With r2SCAN+D3(BJ), we obtain for Mg5Zn4 (space group I4/mmm) an electronic DOS in a window of about ±0.4 eV centered on the Fermi energy of 0.308 states/eV per atom.